GGA-PBEsol gives Cd substituting for Si in ilmenite-type ZnSiO3 (R-3) (1 in 14) a M_tot per cell of 2 μB and a maximum atom-resolved spin moment of 0.219 μB.

r2SCAN+rVV10 predicts that a neutral Te monovacancy in orthorhombic Cs2Mn3Te4 (Ibam) (36 atoms per supercell) (remark: not the ground state) has a M_tot per cell of 60 μB and a maximum atom-resolved spin moment of 4.663 μB.

PBEsol+U predicts that Br substituting for O in 2H-CuAlO2 (P63/mmc) (1 in 16) (remark: doubtful: the moment doesn't fit the electron count, so bands are partly filled on this k-mesh) has a M_tot per cell of 0.501 μB and a maximum atom-resolved spin moment of 0.094 μB.

TASK gives Ta substituting for Mo in ZnMoO4 (P2/c) (1 in 4) a M_tot per cell of 1 μB and a maximum atom-resolved spin moment of 0.106 μB.